DFT results

WC gives Bi2Cs3K2Rb (No. 156) a DOS within ~0.2 eV of EF of 0.676 states/eV per atom.

PET-OMat-S (machine-learned potential) gives PdNi6 (C2/m) an atomic volume of 11.5 Å^3/atom.

optB88-vdW gives CoNiTa (No. 63) an atomic volume of 13.0 Å^3/atom.

r2SCAN predicts that AlGaMn2Ni2Ti2 (No. 115) has an elastic modulus C44 of 121.8 GPa, a ν_VRH of 0.250, an aggregate compressional wave velocity VP of 6.959 km s⁻¹, a transverse acoustic velocity vT in polycrystalline form of 4.017 km s⁻¹ and a ΘD (elastic) of 573.6 K.

PET-OMAD-S (machine-learned potential) gives S4ScTl2Y (No. 10) a bulk modulus B0 of 53 GPa.

PET-OMat-S (machine-learned potential) predicts that Bi2GeMg (No. 123) (remark: without LO-TO splitting) has a highest Γ-point phonon frequency of 135 cm⁻¹.

PBEsol gives CoCuNb4Ru2 (No. 38) an atomic volume of 14.9 Å^3/atom.

SevenNet-l3i5 (machine-learned potential) predicts that AuHf4Ir3 (No. 6) has an E_f of -0.83 eV per atom.

PBEsol predicts that BIr3Sm (No. 221) has a DOS within ~0.2 eV of EF of 2.025 states/eV per atom, a degree of spin polarisation around EF of 74.45 %, a VRH shear modulus G of 96.94 GPa, a modulus of elasticity (Hill average) of 254.8 GPa, an elastic modulus C11 of 420.5 GPa and an elastic modulus C12 of 132.2 GPa.

LDA predicts that ScBi3Ru2O9 (C2/m) has a DOS within ~0.4 eV of EF of 0.518 states/eV per atom, a degree of spin polarisation around EF of -12.59 % and a largest local spin magnetic moment μ_spin of 0.434 Bohr magnetons.

PBEsol predicts that HgMg5S4Se2 (No. 156) (-4.5% (11-20) biaxial strain) has an atomic volume of 23.3 Å^3/atom.

r2SCAN+rVV10 predicts that WTi2Se6 (P-6m2) has a calculated density of 6.230 g/cm3, an average nearest-neighbor distance of 2.554 Å, a cell parameter a of 3.418 Å, a lattice parameter c of 19.84 Å and a mean distance between the titanium site and the 6 closest atoms of 2.553 Å.